DFT results

PBE run on CaFe2PAs [I4mm], neutral As vacancy defect (VAs), supercell of 25 atoms (remark: doubtful) finished: DOS near E_F (about ±0.4 eV) = 0.698 states/eV per atom, near-E_F spin polarization = -10.58 %, total spin moment m_s of the cell = 4.307 μ_B, largest local magnetic moment (spin contribution) = 1.691 μ_B
PBEsol run on Nb2AsP [Imm2], (0 1 0) slab, 5.1 Å thick finished: DOS near E_F (about ±0.2 eV) = 0.910 states/eV per atom